| compound | system | theory | remark | result |
|---|---|---|---|---|
| Ta(NH)I3* → Ta(HI)NI2* on the N-terminated ε-TaN(10-11) surface | - | r2SCAN+rVV10//rev-vdW-DF2 | the same calculation in rev-vdW-DF2 missed its lab check; a pose with a barely broken bond is lower; the path's real top is probably higher; only an estimate, as no saddle converged | activation barrier from the adsorbed reactant 0.77 eV |
| elementary step BH2N(C(CH3)(NCH3))(CH3)* → BH2* + Me-amd* on the (0001) surface of ruthenium | Me-amd: N,N'-dimethylacetamidinate | rev-vdW-DF2 | this method missed its lab check; a lower, chelated state may have been missed | activation barrier from the adsorbed reactant 0.95 eV |
| elementary step SiH3OC(CH3)(CHC(CH3)(O))(ads) → acac(ads) + SiH3(ads) on the Ir(100) surface | acac: acetylacetonate | RPBE//rev-vdW-DF2 | a lower, chelated state may have been missed; the path may rise further; it probably has a faster way to split; only an estimate, as no saddle converged; a reactant or product has no intact minimum; further bonds break past the saddle | activation barrier from the adsorbed reactant 0.25 eV |
| scission of surface-bound Rh(CH2CHCH2)(CO)2 into surface-bound Rh(CH2CHCH2)(CO) and CO on Rh(111) predosed with O to 7.9 atoms/nm² | simulation cell of 1.01 nm² in the surface plane | optB88-vdW//rev-vdW-DF2 | the same calculation in rev-vdW-DF2 missed its lab check on clean surfaces' barriers; the layer rearranges into a higher form than its reference, and a lower one may exist; the saddle has no imaginary mode on a rigid slab; the search may have missed a lower arrangement of the layer | activation barrier from the adsorbed reactant 0.52 eV |
| the reaction Si(CH3)(CHCH2)* → SiCHCH2* + CH3* on Al/Cu-terminated θ-CuAl2(101) | - | r2SCAN+rVV10//rev-vdW-DF2 | the same calculation in rev-vdW-DF2 missed its lab check; the surface itself rearranges | activation barrier from the adsorbed reactant 1.32 eV |
| the reaction Co(iPr-amd)2* → Co(CH3CH(CH2)NC(CH3)NCH(CH3)CH3)(iPr-amd)* + H* on Co/Si-terminated CoSi(100) precovered with 20.5 Co per nm² | 1.56 nm² cell, iPr-amd: N,N'-diisopropylacetamidinate | rev-vdW-DF2 | this method missed its lab check on clean surfaces' barriers | activation barrier from the adsorbed reactant 0.66 eV; energy of the transition state relative to the gas-phase reactant -4.31 eV |
| bond-breaking step CH3CH2I* → CH2CH2I* + hydrogen adatom on molybdenum (110) with a preadsorbed CH2CHCHCH2 density of 1.8 nm⁻² | simulation cell of 1.12 nm² in the surface plane | r2SCAN+rVV10//rev-vdW-DF2 | the same calculation in rev-vdW-DF2 missed its lab check on clean surfaces' barriers; the layer has a lower arrangement that the search missed; the saddle is mainly another motion than the bond's breaking; further bonds break past the saddle | activation barrier from the adsorbed reactant 0.07 eV |
| cleavage of Si2H6* into SiH3SiH2* and H* on CsCl-structured RuSi(110) with Ru/Si termination and 7.2 preadsorbed Cl per nm² | simulation cell of 0.97 nm² in the surface plane | r2SCAN+rVV10//rev-vdW-DF2 | the same calculation in rev-vdW-DF2 missed its lab check on clean surfaces' barriers; the surface itself rearranges; the layer rearranges into a higher form than its reference, and a lower one may exist | activation barrier from the adsorbed reactant 0.86 eV; energy of the transition state less that on the clean surface, both relative to the gas 1.53 eV |
| reaction IrCl(CO)3* → IrCl(CO)2* + CO* on Si-terminated IrSi(011) (axes b < a < c) precovered with 7.6 Si per nm² | simulation cell of 1.57 nm² in the surface plane | rev-vdW-DF2 | this method missed its lab check on clean surfaces' barriers; an adsorbed state may be short-lived; it may split as it lands; only an estimate, as no saddle converged | activation barrier from the adsorbed reactant 0.66 eV |
| the reaction SiIN(CH3)2* → N(CH3)2* + SiI* on Si-terminated HfSi(210) (axes b < c < a) | - | r2SCAN+rVV10//rev-vdW-DF2 | the same calculation in rev-vdW-DF2 missed its lab check | activation barrier from the adsorbed reactant 1.01 eV |
| the reaction CH3N(CH3)CH2CH2NCH2* → CH3N(CH3)CH2CH2N* + CH2* on Co/Si-terminated CoSi2(110) | - | RPBE//rev-vdW-DF2 | - | activation barrier from the adsorbed reactant 0.91 eV; energy of the transition state relative to the gas-phase reactant -0.11 eV |
| bond cleavage in adsorbed MoO2I yielding MoOI* + O* on the Mo/Si termination of tetragonal MoSi2(110) | - | r2SCAN+rVV10//rev-vdW-DF2 | the same calculation in rev-vdW-DF2 missed its lab check | activation barrier from the adsorbed reactant 0.38 eV |
| decomposition of Al(CH3)3Cl* to Al(CH3)2Cl* + CH3* on D0₂₃-structured (I4/mmm) ZrAl3(110) with Al termination | - | rev-vdW-DF2 | this method missed its lab check | activation barrier from the adsorbed reactant 0.35 eV |
| the reaction CH3CH2O* → CH3CHO* + H* on Pt(111) | - | r2SCAN+rVV10//rev-vdW-DF2 | the same calculation in rev-vdW-DF2 missed its lab check | activation barrier from the adsorbed reactant 0.30 eV |
| reaction Ni(CH2CHCH2)2* → Ni(CH2CHCH2)(CH2CCH2)* + H* on Ni-terminated δ-Ni2Si(100) (axes b < a < c) precovered with 4.8 I per nm² | simulation cell of 1.05 nm² in the surface plane | r2SCAN+rVV10//rev-vdW-DF2 | the same calculation in rev-vdW-DF2 missed its lab check on clean surfaces' barriers; close to its periodic image, so may depend on the cell's size; the barrier may be too high, as the path starts above the reactants' lowest state; the layer rearranges into a higher form than its reference, and a lower one may exist | activation barrier from the adsorbed reactant 1.46 eV |
| MoF5–F bond-breaking step MoF6* → MoF5* + F* on Si-terminated Mo3Si(110) with 3.0 N(CH3)2 nm⁻² preadsorbed | simulation cell of 1.35 nm² in the surface plane | rev-vdW-DF2 | this method missed its lab check on clean surfaces' barriers; the layer rearranges into a higher form than its reference, and a lower one may exist | activation barrier from the adsorbed reactant 0.54 eV; energy of the transition state less that on the clean surface, both relative to the gas 0.09 eV |
| the reaction SiH3CH3* → SiH2CH3* + H* on Ni/Si-terminated NiSi(111) precovered with 1.9 Me-amd per nm² | 1.54 nm² cell, Me-amd: N,N'-dimethylacetamidinate | RPBE//rev-vdW-DF2 | the search may have missed a lower arrangement of the layer; the reactant is unbound in this method, so this means little | activation barrier from the adsorbed reactant 0.25 eV |
| the reaction Si2H6* → SiH3SiH2* + H* on Si-terminated tetragonal WSi2(112) precovered with 12.9 O per nm² | 1.24 nm² cell | r2SCAN+rVV10//rev-vdW-DF2 | the same calculation in rev-vdW-DF2 missed its lab check on clean surfaces' barriers; the surface itself rearranges; may include a further rebuilding of the surface | activation barrier from the adsorbed reactant 1.29 eV; reverse activation barrier from the separately adsorbed products 1.59 eV; energy of the transition state relative to the gas-phase reactant 0.63 eV |
| reaction NH* → H* + N* on Al/Ni-terminated NiAl(110) precovered with 7.5 Al(CH3) per nm² | simulation cell of 0.94 nm² in the surface plane | r2SCAN+rVV10//rev-vdW-DF2 | the same calculation in rev-vdW-DF2 missed its lab check on clean surfaces' barriers; an adsorbed state may be short-lived; the barrier may be too high, as the path starts above the reactants' lowest state; the surface itself rearranges; the layer rearranges into a higher form than its reference, and a lower one may exist | activation barrier from the adsorbed reactant 3.05 eV |
| the reaction Cu(iPr-amd)* → Cu(CH3CH(CH3)NC(CH2)NCH(CH3)CH3)* + H* on Al/Cu-terminated η2-CuAl(001) (axes b < c < a) | iPr-amd: N,N'-diisopropylacetamidinate | r2SCAN+rVV10//rev-vdW-DF2 | the same calculation in rev-vdW-DF2 missed its lab check | activation barrier from the adsorbed reactant 1.24 eV; energy of the transition state relative to the gas-phase reactant -3.51 eV |
| reaction CCHCHCHCHC* → 2 CHCHC* on Si/Ti-terminated C54-TiSi2(131) (axes a < b < c) | - | RPBE//rev-vdW-DF2 | - | activation barrier from the adsorbed reactant 1.14 eV |
| the reaction RhCl3* → RhCl2* + Cl* on Al/Rh-terminated RhAl(110) precovered with 15.8 Rh per nm² | 1.01 nm² cell | r2SCAN+rVV10//rev-vdW-DF2 | the same calculation in rev-vdW-DF2 missed its lab check on clean surfaces' barriers; the surface itself rearranges; it may split as it lands | activation barrier from the adsorbed reactant 0.25 eV |
| reaction Sc(N(CH3)2)3* → Sc(N(CH3)2)2* + N(CH3)2* on Sc/Si-terminated ScSi(010) (axes c < a < b) | - | RPBE//rev-vdW-DF2 | - | activation barrier from the adsorbed reactant 0.82 eV; energy of the transition state relative to the gas-phase reactant -0.87 eV |
| *CH3CHCHC → *CH3CCHC + *H on Ni2Al3(10-11) (Al-terminated) | - | r2SCAN+rVV10//rev-vdW-DF2 | the same calculation in rev-vdW-DF2 missed its lab check | activation barrier from the adsorbed reactant 1.08 eV |